Computed values

r²SCAN run on SrTe₃O₈ [No. 84] finished: percent expansion of the a axis for 1% volume expansion = 0.41, percent change in lattice parameter c per 1% change in volume = 0.18
r²SCAN run on Cu₂O₃ [No. 43], calculated at 600 K finished: frequency below which phonons contribute 50% of κL = 86 cm⁻¹, frequency below which phonons contribute 90% of κL = 177 cm⁻¹